Calculations on monoclinic Au8InSn2 (C2/m) with vdW-DF3-opt1 yield a density of states N(E) averaged over approximately E_F ± 0.4 eV of 0.343 states/eV per atom.

Calculations on tetragonal ZrTiZnGa (I-4m2) with PBEsol yield an atomic volume of 16.5 Å³ per atom.

With r²SCAN+rVV10, we obtain for triclinic Ba6PtAs2 (P-1) a density of states N(E) averaged over approximately E_F ± 0.4 eV of 0.642 states/eV per atom.

Calculations on monoclinic BaSeAs2O8 (C2/m) with PBEsol (remark: doubtful) yield a directionally averaged hole effective mass (harmonic mean) of 1.925 m₀.

With r2SCAN, we obtain for cubic PdCuAl2 (Fm-3m) a density of states N(E) averaged over approximately E_F ± 0.4 eV of 0.191 states/eV per atom.

Calculations on tetragonal WCrB2 (I41md) with r2SCAN yield a density of states N(E) averaged over approximately E_F ± 0.4 eV of 0.457 states/eV per atom.

With r2SCAN, we obtain for the V_Cu^× defect in monoclinic AgCuSnTe3 (P21/m) (24-atom cell, μ_i = μ_i(pure element)) (remark: doubtful: the cells may differ in a second way, such as a distortion that only some of them made, so their differences needn't come from the stated change) a formation energy E_f of 0.36 eV.

Calculations on orthorhombic La2Ir2Cu(100) (Immm) (6.4 Å thin film) with BEEF-vdW yield a vacuum work function of 3.21 eV.

With HSE06, we obtain for Sn6S2SeTe3 (C2/m) (remark: doubtful: it includes the strain energy of another functional's geometry) an E_f of -0.30 eV atom⁻¹.

With TASK, we obtain for the Ru_Bi defect in monoclinic Ba2BiTaO6 (1 out of 4) a net spin magnetic moment per cell of 0.996 μ_B and a largest atomic spin magnetic moment of 0.807 μ_B.

With r2SCAN, we obtain for tetragonal Ti2MoWCo6Pt6 (I-42m) (remark: doubtful: it includes the strain energy of another functional's geometry) an E_f of -0.31 eV atom⁻¹.

With HSE06, we obtain for the (001) surface of RaAg2SnSe4 (I222) (8.5 Å film) a CBM depth below vacuum of 3.73 eV.

With r2SCAN, we obtain for the V_Hf^× defect in orthorhombic HfZr5N3 (Cmmm) (36 atoms/cell) a density of states N(E) averaged over approximately E_F ± 0.4 eV of 0.534 states/eV per atom.

Calculations on the (001) surface of La4YSe5 (I4/m) (6.0 Å film) with SevenNet-l3i5 (machine-learned potential) yield a specific surface energy of 0.41 J m-2.

Calculations on the (100) surface of Cd3Zn3S4Se2 (C2) (6.0 Å film) with HSE06 yield a valence band maximum below the vacuum level of 6.48 eV.

With r2SCAN, we obtain for tetragonal Ir3Co4 (I4/mmm) an atomic volume of 12.5 Å³ per atom.

Calculations on the Pd_Pt defect in L12 MnPt3 (Pm-3m) (1 out of 24) with PBEsol yield a lattice parameter along the a axis of 3.871 Å, an average distance from the dopant site to its 12 nearest neighbors of 2.736 Å and a ΔV/V (per-atom volumes) of -0.108 %.

With r2SCAN, we obtain for hexagonal Zr3CuAl3Si2(10-10) (P-62m) (5.8 Å thin film) a vacuum work function of 3.45 eV.

Calculations on RbAlO2 (I-42d) with rMS-RPBEl yield a directionally averaged hole effective mass (harmonic mean) of 1.857 m₀.

With r²SCAN+D3(BJ), we obtain for the (010) surface of Ga2Si2O7 (P21/c) (4.7 Å film) a valence band maximum below the vacuum level of 7.81 eV.

Calculations on the As_N defect (site 1 of 3) in trigonal In2NP (P3m1) (1 out of 9) with TM yield a theoretical energy gap between occupied and unoccupied states of 0.000 eV.

With PBEsol, we obtain for Na substituting for Mg in MgCd3S2Se2 (R3m) (1 in 4) a theoretical widest band gap in the vicinity of the Fermi level of 1.040 eV and a theoretical energy gap between occupied and unoccupied states of 0.000 eV.

With HSE12s, we obtain for the H_i^× defect in tetragonal Y2Rh5P2 (P4/mmm) (36 atoms/cell) a density of states N(E) averaged over approximately E_F ± 0.4 eV of 0.321 states/eV per atom.

Calculations on tetragonal Rh2AgAu3Zn6 (I4mm) with r2SCAN yield an E_f of -0.30 eV atom⁻¹.